transition-state theory with Eckart tunneling on PW6B95-D3(BJ)//ωB97X-D3(BJ) predicts that the gas-phase reaction Hf(N(CH3)2)3Cp + cyclo[CH2SiH2CH2SiH2] → Hf(CH2SiH2CH2SiH2N(CH3)2)(N(CH3)2)2Cp (second reactant: a molecular model of a carbosilane ring of two Si; surface modeled: a low-k organosilicate) (remark: not checked against measurements; another of the model's groups binds in the highest saddle, which may lie too low) has a log10 k_HPL at 100 °C (k in cm³/molecule/s) of -23.0, a log10 k_HPL at 200 °C (k in cm³/molecule/s) of -21.9, a log10 k_HPL at 300 °C (k in cm³/molecule/s) of -21.1 and a log10 k_HPL at 400 °C (k in cm³/molecule/s) of -20.5.
transition-state theory with Eckart tunneling on PBE0-D3(BJ)//ωB97X-D3(BJ) predicts that the gas-phase oxidative addition Rh(acac) + H2O → RhH(acac)(OH) (acac: acetylacetonate) (remark: the same calculation in ωB97M-V missed its lab check on rates; a ground state's spin is unsure; needs a change of spin, so may be far slower; may be far slower at low pressure) has a log10 of the singlet-channel high-pressure limiting rate coefficient in cm³ molecule⁻¹ s⁻¹ at 100 °C of -14.0, a log10 of the singlet-channel high-pressure limiting rate coefficient in cm³ molecule⁻¹ s⁻¹ at 200 °C of -14.0, a log10 of the singlet-channel high-pressure limiting rate coefficient in cm³ molecule⁻¹ s⁻¹ at 300 °C of -13.9 and a log10 of the singlet-channel high-pressure limiting rate coefficient in cm³ molecule⁻¹ s⁻¹ at 400 °C of -13.9.
transition-state theory with Eckart tunneling on PW6B95-D3(BJ)//ωB97X-D3(BJ) gives the gas-phase protolysis MoO2Cl2 + CH3OH → MoO2(CH3O)Cl + HCl (remark: the same calculation in ωB97M-V missed its lab check on rates) a log10 k_HPL at 100 °C (k in cm³/molecule/s) of -19.0, a log10 k_HPL at 200 °C (k in cm³/molecule/s) of -18.0, a log10 k_HPL at 300 °C (k in cm³/molecule/s) of -17.3 and a log10 k_HPL at 400 °C (k in cm³/molecule/s) of -16.8.
transition-state theory with Eckart tunneling on ωB97M-V//ωB97X-D3(BJ) gives the gas-phase ligand exchange NbF5 + AlH3 → NbHF4 + AlH2F (remark: not checked against measurements; in ωB97M-V at 300 °C it's limited by collisions, so only an upper bound; overstated, as the saddle lies below the reactants) a log10 k_HPL at 100 °C (k in cm³/molecule/s) of -9.4, a log10 k_HPL at 200 °C (k in cm³/molecule/s) of -9.3, a log10 k_HPL at 300 °C (k in cm³/molecule/s) of -9.3 and a log10 k_HPL at 400 °C (k in cm³/molecule/s) of -9.2.